Simulation summary

Al (space group Fm-3m), under a constant hydrostatic pressure of 4 GPa, in shear on (111) along [11-2], other stresses relaxed, stress and strain counted from the hydrostatic state / DFT (r2SCAN) (remark: not checked against measurements; approximate; only a few wavevectors were tested) / ideal strength (true stress, limited by phonon instability) 4.56 GPa / critical engineering shear strain γc for the first lattice instability 15.5 %